First-principles data

At the r2SCAN ΔSCF on r2SCAN+rVV10 geometries level, a C atom (in C8H23HfN4; bonded to 3 H and N; C-N 1.45 Å; one of 2 alike) of the adsorbed product of the step O-Hf(NEtMe)3* + Me2NNH2 → O-Hf(NEtMe)2(NHNMe2)* + HNEtMe (earlier: Hf(NEtMe)4 binds at O-H and loses NEtMe as HNEtMe) on (101) surface of α-cristobalite SiO₂ with a single-silanol density of 4.9 nm⁻² (coverage 0.61 per nm²) (remark: its lab check passed, but had no case like this; the product may have lower forms) shows an EB(C 1s) (adsorbate-free surface E_vac = 0, calibrated to one experimental line) of 290.65 eV.